crystal	symmetry	case	method	result
Hf3ZrS5Te3	P3m1	-	HSEsol	density of electronic states g(E) within roughly 0.4 eV on either side of the Fermi level 0.175 states/eV per atom
La2Pd2ZnCd	P-3m1	-	mBEEF	density of electronic states g(E) within roughly 0.4 eV on either side of the Fermi level 0.704 states/eV per atom
MnPt2	Pnma	-	DFT (PBEsol)	density of electronic states g(E) within roughly 0.4 eV on either side of the Fermi level 0.705 states/eV per atom; highest spin magnetic moment among all atomic sites 3.516 μ_B
CoPt7Ge4	Pm	(001) biaxial strain, ε = +3%	r2SCAN meta-GGA	density of electronic states g(E) within roughly 0.4 eV on either side of the Fermi level 0.366 states/eV per atom